Computed values

amorphous SiO2 with 4.1 OH/nm², triisobutylaluminium adsorbed, 1.45 nm² cell, gas at 10 Pa / transition-state theory on r2SCAN+rVV10 (remark: not checked against measurements; one patch of a glass that a learned potential made; the slab has a lower form) / log10 of the equilibrium fractional coverage by the intact molecule, ignoring reactions (250 °C): -1.7